| Crystal | Space group | System | Functional | Calculated Eg [eV] |
|---|---|---|---|---|
| YScGaN3 | P3m1 | - | GW (G0W0 from LDA) | 1.78 |
| Cd2Sn2S3Se | P1 | in the unit cell of Pb2Sn2S3Se | HSE06@PBE | 1.26 |